Computed values

Calculations on the reaction [CHO2]* + MoO2Cl2 → Cl* + [CHO2]MoO2Cl at a full inhibitor layer of HCOOH (bound by HCOOH + OH* → CHO2* + H2O; 4.1 per nm²), less one molecule per cell, on non-crystalline SiO$_{2}$ with 4.1 surface OH groups per square nanometer (lateral cell area: 1.45 nm²) with r2SCAN+rVV10 (remark: one patch of a glass that a learned potential made; the slab has a lower form) yield a reacting Mo···O separation at the transition state of 2.25 Å, a reacting Cl···Si separation at the transition state of 2.36 Å, a reacting Mo···Cl separation at the transition state of 2.53 Å and a reacting O···Si separation at the transition state of 1.86 Å.